Simulation summary

SOGGA predicts that PbS4Sn [I422, No. 97] (remark: doubtful: it includes the strain energy of another functional's geometry) has an energy of mixing ΔE_mix (reference states: PbS2 and SnS2, both in space group I4/mcm) of 2.770 meV/atom.